In the lab, Sn (I41/amd) shows a density of 7.3 g/cm³ (white tin (β, body-centred tetragonal)) and a cohesive energy of 3.12 eV per atom (sublimation energy). Within r2SCAN, β-Sn in I41/amd is found to have a density of 7.15 g/cm³, an energy above competing phases of 126 meV/atom, a cohesive energy of 3.13 eV/atom and a states at Fermi level of 0.44 per eV per atom.
Experimentally, ZnSe (F-43m) has a band gap of 2.7 eV (bulk). Within G0W0 from r2SCAN, zinc-blende ZnSe in F-43m (start: r²SCAN) is found to have a least direct gap by G0W0 from r2SCAN of 2.78 eV and an excess of the least direct gap over the band gap by G0W0 from r2SCAN of 0.00 eV.